Q: What does optB88-vdW//rev-vdW-DF2 give for α-boron oxide (remark: not checked against measurements; has imaginary modes)?
A: The ΔE_f (from α-boron and O₂ gas) is -2.6 eV/atom.

Task: estimate the r²SCAN ΔSCF result for C on S's site next to interstitial H in 2H-WS2 in P63/mmc (2H polytype, at the measured lattice, charge -1, atom: C with 1 H at 1.09 Å and 3 W at 2.11 Å, part of the defect) (remark: such values missed their lab check).
Answer: C 1s BE shift referenced to the carbon-on-sulfur defect with charge -2 1.18 eV, initial-state C 1s binding-energy shift with respect to the C_S defect with charge -2 0.72 eV and core-hole screening contribution to the C 1s binding-energy shift with respect to substitutional C_S with charge -2 0.46 eV

Task: estimate the hybrid DFT (HSE06) result for a substitutional nitrogen impurity (N_O) in amorphous In-Ga-Zn-O of composition In:Ga:Zn = 2:3:1 (for E_F at the conduction band minimum and ½N2 and ½O2 reservoirs, at the oxygen site formerly bound to gallium at 1.81 and 1.87 Å and indium at 2.25 Å) (remark: a learned potential made the glass; not checked against measurements, and a related check on crystals missed; one site in one model).
Answer: charged-state formation energy (q = +1) 5.67 eV and charged-state formation energy (q = -1) 3.32 eV

Task: estimate the RPBE//rev-vdW-DF2 result for the surface reaction Ti(NH)I2(ads) → Ti(HI)NI(ads) on TiN(100) with N/Ti termination (remark: this method puts whole depositions too far uphill).
Answer: ΔE of reaction with adsorbates at infinite separation 2.44 eV

Q: What does harmonic transition-state theory on optB88-vdW//rev-vdW-DF2 give for CHCHC(ads) → CCHC(ads) + H(ads) on Rh(111) at a N precoverage of 4.0 nm⁻² (slab cell with a surface area of 1.01 nm²) (remark: the same calculation in rev-vdW-DF2 missed its lab check on clean surfaces' barriers; the layer rearranges into a higher form than its reference, and a lower one may exist)?
A: The lg(k_fwd/s⁻¹) at 200 °C is 4.0, the lg(k_fwd/s⁻¹) at 300 °C is 5.6, the lg(k_fwd/s⁻¹) at 400 °C is 6.7 and the lg(k_rev/s⁻¹) at 300 °C, site-normalised, unit coverages is 10.0.

Q: What does LAK on r²SCAN geometries give for an In atom (bonded to 5 O at 2.06 to 2.22 Å) (the lower in coupling of 2 such) in In2O3 in the amorphous phase (no defects, quench #3) (remark: such values missed their lab check, which had only other elements; a learned potential made the glass)?
A: The ¹¹⁵In NQCC (C_Q) is -209 MHz.

Task: estimate the r²SCAN+rVV10 result for the reaction H2(g) + Br* → H* + HBr(g) (exchange with a surface group; the two bonds swap partners) at a surface Ge atom on Br-passivated Ge(001)-(2×1) (in-plane supercell area 2.56 nm²) (remark: not checked against measurements).
Answer: E_a (relative to the adsorbed state) 1.79 eV, E_TS − E(separated reactants) 1.76 eV and backward barrier from the adsorbed products 1.23 eV

Task: estimate the PBEsol ΔSCF on r²SCAN+rVV10 geometries result for an N atom (in C7H14HfN3; bonded to 2 H, N and Hf; donating an H bond to N) of the adsorbed product of the step N-Hf(C5H5)(NMe2)2* + N2H4 → N-Hf(C5H5)(NMe2)(NHNH2)* + HNMe2 (earlier: HfCp(NMe2)3 binds at N-H and loses NMe2 as HNMe2) on β-Si3N4 (0001) with surface densities of 6.0 nm⁻² for NH2 and 6.0 nm⁻² for NH (areal coverage of 0.67 per square nanometer) (remark: not checked against measurements; the product may have lower forms).
Answer: ΔBE(N 1s) vs. N bonded to 2 H and N in N2H4(g) -1.35 eV

Q: What does DFT (r2SCAN) give for an O atom (bonded to 3 In and 1 Zn; 3.40 Å from the defect) at an O vacancy holding one H (charge -1; as H on metal; the missing O was bonded to 2 In and 2 Zn; nearest metals Ga at 1.6 Å, In at 1.6 Å, Zn at 2.1 Å, Ga at 3.2 Å and Zn at 3.4 Å) in amorphous In-Ga-Zn oxide (In:Ga:Zn = 3:1:1) (remark: not checked against measurements; a learned potential made the glass; it may ionize in a larger cell; metals trap two of the electrons, and in HSE06 such forms are almost never as stable as charge +1; without the cell's charged background, about 0.2 eV higher per unit of positive charge; with the core hole its sign may differ)?
A: The initial-state contribution to the O 1s binding energy shift from the average over O atoms in the defect-free film is -0.58 eV and the initial-state O 1s core-level shift (CLS) from the same atom's binding energy in the pristine structure is -0.26 eV.

Q: What does rev-vdW-DF2 give for Cu single atom on pristine 1H-phase TaS2 monolayer, free-standing (adatom at its adsorption site, supercell with 48 sheet atoms)?
A: The work function of the face carrying the atom is 5.70 eV.

Task: estimate the B2GP-PLYP-D3(BJ)//ωB97X-D3(BJ) result for the electron-induced dipolar dissociation of gaseous GaCl(OH)2 into Cl⁻ and Ga(OH)2⁺ (remark: not checked against measurements).
Answer: thermochemical threshold at 0 K 8.49 eV

Task: estimate the ωB97M-V/C-PCM//B3LYP-D4 result for Ge–Si bond cleavage in GeH(GeH3)2-SiH3 (a cluster model of SiGe) by F⁻ in aqueous solution (3 extra explicit H2O, [etchant] = 1 M, direct route, no adduct) (remark: this method missed its lab check).
Answer: free energy of the pre-reaction complex with respect to the isolated reactants at 25 °C 44.1 kJ mol⁻¹, Gibbs energy of the first intermediate relative to the separated reactants (with the bond broken and a new group on the center, 25 °C) 164.0 kJ/mol, second-intermediate free energy referenced to the free reactants (bond broken, entering group bonded to the centre, 25 °C) 164.5 kJ mol⁻¹, relative Gibbs energy of the third transition state (hydrogen transfer, 25 °C, separated reactants = 0) 174.2 kJ mol⁻¹ and free energy of the product complex with respect to the isolated reactants at 25 °C 62.8 kJ mol⁻¹

Q: What does r²SCAN+rVV10 give for the etch step *Ga + *OH + HF(g) + NH3(g) → *Ga-F + H2O(g) + NH3(g) (HF turning OH into H2O, with NH3 as the proton's relay, with its F going to Ga) on amorphous InGaZnO4 with 6.9 OH per nm² (1.16 nm² cell) (remark: not checked against measurements; a higher saddle may lie on the way; one patch of a glass that a learned potential made; the saddle covers only a later part of the step; the surface is metastable, as it has a lower form)?
A: The reaction barrier with respect to the path's starting point is 0.22 eV, the E_TS − E_separated reactants is -1.82 eV and the overall barrier including desorption (largest rise from any state to a later one) is 1.70 eV.

Q: What does scalar-relativistic ωB97M-V give for a pair of neutral B and Al atoms in vacuum (lowest state found, E(AB) − E(A) − E(B)) (remark: not checked against measurements)?
A: The interatomic potential at 1.3 Å is 7.244 eV, the interatomic potential at 1.4 Å is 3.962 eV, the interatomic potential at 1.5 Å is 1.683 eV, the interatomic potential at 1.6 Å is 0.161 eV and the interatomic potential at 1.8 Å is -1.389 eV.

Task: estimate the ωB97M(2)//PBE0-D3(BJ) result for the gas-phase reaction Hf(SiH3)Cl3 → HfCl3 + SiH3 (remark: not checked against measurements).
Answer: bond dissociation enthalpy at 298 K 255.9 kJ mol⁻¹

Task: estimate the r²SCAN+rVV10 result for AlCl3 adsorption on OH- and H-covered Si(100)-2×1, one OH and one H per dimer, all OH on the same side of the row (coverage 0.85 × 10¹⁴ cm⁻², molecular state) (remark: not checked against measurements).
Answer: adsorption energy with respect to 1/2 Al2Cl6(g) -1.28 eV